{"formula": "alpha-tin monoxide", "sg": "P4/nmm", "xc": "DFT-LDA", "density of states within about 0.4 eV of the Fermi energy [states/eV per atom]": 0.054}
{"formula": "HfTiN₂", "sg": "P2/m", "xc": "DFT (PBE)", "density of states within about 0.4 eV of the Fermi energy [states/eV per atom]": 0.418}
{"formula": "ZrTiV₂Si₈", "sg": "C222", "xc": "AM05", "density of states within about 0.4 eV of the Fermi energy [states/eV per atom]": 0.337, "mixing energy relative to TiVSi₄ and ZrVSi₄ in the F222 structure [meV/atom]": 3.566}
{"formula": "Ti3CN2", "sg": "C2/m", "case": "Nb substituting for Ti (site 1 of 2), 1 in 15", "xc": "DFT (PBEsol)", "density of states within about 0.4 eV of the Fermi energy [states/eV per atom]": 0.346}
{"formula": "alpha-tungsten carbide", "case": "oxygen atom occupying a carbon lattice site, 1 out of 18", "xc": "r²SCAN+rVV10", "density of states within about 0.4 eV of the Fermi energy [states/eV per atom]": 0.097}
{"formula": "TiNbCo4", "sg": "F-43m", "case": "Zr substituting for Nb, 1 in 4", "xc": "DFT (PBEsol)", "density of states within about 0.4 eV of the Fermi energy [states/eV per atom]": 1.425, "spin polarization around the Fermi energy [%]": -7.33}
{"formula": "Si₅C₃Ge₂", "sg": "Cm", "xc": "AM05", "density of states within about 0.4 eV of the Fermi energy [states/eV per atom]": 0.135}
{"formula": "SnGe", "sg": "P3m1", "case": "neutral tin vacancy (site 2 of 4), 32-site supercell", "xc": "r2SCAN meta-GGA", "density of states within about 0.4 eV of the Fermi energy [states/eV per atom]": 0.279}
{"formula": "MnCoFe₄O₈", "sg": "F4̄3m", "xc": "DFT (PBE)", "remark": "doubtful", "density of states within about 0.4 eV of the Fermi energy [states/eV per atom]": 0.725, "spin polarization around the Fermi energy [%]": -84.28, "mixing energy relative to CoFe₂O₄ and MnFe₂O₄ in the Fd3̄m structure [meV/atom]": -28.84}
{"formula": "AuCdSb", "sg": "F4̄3m", "case": "neutral antimony vacancy, 24-site supercell", "xc": "DFT (PBEsol)", "density of states within about 0.4 eV of the Fermi energy [states/eV per atom]": 0.339}
{"formula": "PdIn", "sg": "Pm3̄m", "case": "silver atom occupying an indium lattice site, 1 out of 16", "xc": "DFT (PBEsol)", "density of states within about 0.4 eV of the Fermi energy [states/eV per atom]": 0.337}
{"formula": "omega-tungsten diboride", "case": "tantalum atom occupying a tungsten lattice site, 25% Ta doping", "xc": "r2SCAN meta-GGA", "density of states within about 0.4 eV of the Fermi energy [states/eV per atom]": 0.254}